DFT results

Q: What does HSE06 on r2SCAN geometries give for an In atom (bonded to 6 O at 2.03 to 2.26 Å) in amorphous InGaZnO4 (defect-free, quenched sample 5) (remark: such values missed their lab check, which had only other elements; a learned potential made the glass)?
A: The quadrupole coupling C_Q of ¹¹⁵In is -220 MHz.